DFT results

Calculations on In4Ga5Sn in P4/nmm, tetragonal with DFT (r2SCAN) yield a mean Bader basin volume (In) of 25.2 Å³, a mean Bader basin volume (Ga) of 20.1 Å³ and a mean Bader basin volume (Sn) of 29.2 Å³.

Calculations on ZrRh in Pnma, orthorhombic with DFT (r2SCAN) yield a mean Bader basin volume (Zr) of 13.9 Å³ and a mean Bader basin volume (Rh) of 22.3 Å³.